Calculated properties

Compound  Symmetry  Functional  Remark  Result
CuAlBrCl₃  P1, no. 1  r2SCAN+rVV10  -  electron effective mass at 10° from [11−1] 0.39 m0; electron effective mass at 13° from [101] 0.41 m0; electron effective mass at 17° from [1−1−1] 0.42 m0
Ba₃Pd₂Ag₂Zn₄  P-3m1, no. 164  DFT (r2SCAN)  -  nearest-neighbour Ag–Zn distance 2.61 Å; nearest-neighbour Pd–Zn distance 2.61 Å; nearest-neighbour Ba–Pd distance 3.45 Å; nearest-neighbour Ba–Zn distance 3.46 Å
La₅Ge₂P₂  Cmce, no. 64  r2SCAN+rVV10  -  resistivity–mean free path product along the worst axis 44.5 ×10⁻¹⁶ Ω m²
CaIr2Si2  I4/mmm  hybrid DFT (HSE06)  -  calculated bandgap energy 0.00 eV
Rb₂NpPuO₆  Fm-3m, no. 225  DFT (r2SCAN)  -  average volume per atom 16.1 A^3/atom
Na₂SrZn₂O₄  C2/m, no. 12  DFT (r2SCAN)  -  EFG tensor eigenvalue V_zz for Na 2.00 ×10²¹ V/m²; Na-site field-gradient asymmetry parameter 0.24; absolute value of the nuclear quadrupole coupling constant of sodium 5.04 MHz; highest ν_NQR(Na) 2.54 MHz; EFG tensor eigenvalue V_zz for Sr -8.13 ×10²¹ V/m²; Sr-site field-gradient asymmetry parameter 0.67
GaGeBr₅  Cc, no. 9  r2SCAN+rVV10  -  calculated bandgap energy 2.62 eV
VAs₃O₉  Cc, no. 9  r2SCAN+U  -  effective mass of electrons 45.00 m0
Fr₃VCl₆·4H₂O  Immm, no. 71  r2SCAN+U  -  spin splitting between the valence band edges 0.80 eV; energy separation between the spin-up and spin-down conduction band minima 1.26 eV
CaAuIn5  P4/mmm  DFT (r2SCAN)  -  nearest-neighbour Au–In distance 2.87 Å; shortest In–In distance 3.14 Å; nearest-neighbour Ca–In distance 3.25 Å
Nd₃Sb₅O₁₂  I-43m, no. 217  hybrid DFT (HSE06)  4f levels left out  calculated bandgap energy 4.28 eV
CsNpGeI6  C2  r2SCAN+rVV10 shifted to the HSE06 gap  -  threshold energy for direct absorption of 1 per micrometer 3.39 eV; calculated absorption onset energy minus bandgap 0.19 eV; threshold energy for direct absorption of 10 per micrometer 3.89 eV; 589 nm absorption coefficient due to k-conserving transitions 0.00 per μm; η_max of an ideal 0.5 μm thick solar cell (direct transitions only) 1.2 %
LaNiIr₂Al₄  R-3m, no. 166  DFT (r2SCAN)  -  EFG tensor eigenvalue V_zz for La -1.15 ×10²¹ V/m²; La-site field-gradient asymmetry parameter 0.00; absolute value of the nuclear quadrupole coupling constant of lanthanum 5.74 MHz; highest ν_NQR(La) 1.23 MHz; EFG tensor eigenvalue V_zz for Ni 1.24 ×10²¹ V/m²; Ni-site field-gradient asymmetry parameter 0.00
Ca₂IrN₂  I4/mmm, no. 139  DFT (r2SCAN)  -  DOS at E_F 0.39 per eV per atom
Fe₃PdPt₂  Imma, no. 74  DFT (r2SCAN)  metallic, and in good metals electrons carry most of the heat  Pugh ratio (K/G) 2.49; longitudinal elastic wave velocity (v_l) 4.86 km/s; shear wave velocity 2.48 km/s; Debye sound velocity v_D 2.78 km/s; θ_D 345 K; minimum phonon thermal conductivity 0.95 W/(m K)
C₇H₈CuIN₂O  P-1, no. 2  r2SCAN + spin-orbit coupling  -  spin splitting ΔE_VB 0.00 meV; linear spin-splitting coefficient for holes 0.00 eV Å; conduction-band spin splitting 0.00 meV; conduction-band spin-splitting coefficient α 0.00 eV Å